Computed values

formula, symmetry, system, method, remark, maximum zone-center phonon frequency (no LO-TO splitting) [cm^-1]
Z-phase TaCrN, P4/nmm, under biaxial strain of -0.5% in the (100) plane, HISS, without LO-TO splitting, 640
Sn2Si3C3, Pm, under biaxial strain of +1% in the (100) plane, r²SCAN, without LO-TO splitting, 994
intermetallic TaRuRh2, P4/mmm, -, r²SCAN, without LO-TO splitting, 220
manganese iron germanide (Mn2FeGe), F-43m, -, HSE03, doubtful; without LO-TO splitting, 215
intermetallic ZrCu2Ni2Ga, Imm2, under biaxial strain of +0.5% in the (001) plane, r²SCAN, without LO-TO splitting, 364
intermetallic TaNb2Mo3, Cmmm, -, HSE06, without LO-TO splitting, 257
intermetallic TaAlRu4, F-43m, -, HSE06, without LO-TO splitting, 354
TiTeSe4, C2/m, on the lattice of ZrTeSe4, rVV10, without LO-TO splitting, 221
potassium thorium tin sulfide (K2ThSnS4), P2/m, -, HSE06, without LO-TO splitting, 292
intermetallic AgZnSn, P63mc, -, PBEsol, without LO-TO splitting, 175
Al2SeS, Cm, -, PET-OMat-S+D3(BJ) (machine-learned potential), without LO-TO splitting, 473
rubidium sodium indium iodide (Rb2NaInI4), P2/m, -, r²SCAN, without LO-TO splitting, 112
ZrAuIn, F-43m, -, GAM, without LO-TO splitting, 156
rubidium technetium fluoride (RbTcF6), Fm-3m, -, r²SCAN, without LO-TO splitting, 671
intermetallic Ti2AgAl3, Cmmm, under biaxial strain of +0.75% in the (010) plane, HSE06, without LO-TO splitting, 330
AcRhH6, R-3m, -, PET-OMat-S+D3(BJ) (machine-learned potential), without LO-TO splitting, 1940
intermetallic NiAgAl2, R3m, -, r²SCAN, without LO-TO splitting, 357
Cd2Sn2As2BiSb, C2, "under uniaxial strain of +2.4% in the [100] direction, other dimensions fixed", r²SCAN, without LO-TO splitting, 195
AuIn3As2Te2, P-4m2, constrained to the AgIn3As2Te2 lattice, PET-OMat-S (machine-learned potential), without LO-TO splitting, 194
CuCNSe, P63mc, -, r²SCAN+D3(BJ), without LO-TO splitting, 2199
tungsten telluride (W3Te4), P63/m, -, HSE06, without LO-TO splitting, 211
lead gold oxide (Pb5Au2O8), I4/mmm, constrained to the Ba5Au2O8 lattice, PBEsol, without LO-TO splitting, 499
L12 CrPt3, -, under biaxial strain of -0.75% in the (001) plane, PET-OMat-S (machine-learned potential), without LO-TO splitting, 201
KMgBiCl6, P312, -, PET-MAD-S 1.6 (machine-learned potential), without LO-TO splitting, 279
Zn2SeTe, I-42d, -, r²SCAN, without LO-TO splitting, 209
SrSbBiO6, P312, -1.5% uniaxial strain along [11-20], PBEsol, without LO-TO splitting, 621
Sr2OTe, P4/nmm, -, PBEsol, without LO-TO splitting, 395
TiMo3Se2Te6, P3m1, -1% strain applied along the [1-100] axis, r²SCAN+rVV10, without LO-TO splitting, 328
cadmium mercury zinc sulfide (Cd2HgZnS4), P-4m2, -, r²SCAN, without LO-TO splitting, 301
silver zirconium selenide (AgZrSe2), P-3m1, -, HSE06, without LO-TO splitting, 241
AuBiOSe, Cmme, -, LDA, without LO-TO splitting, 416
intermetallic LaZrCu2Ga2, P-6m2, -, PBEsol, without LO-TO splitting, 227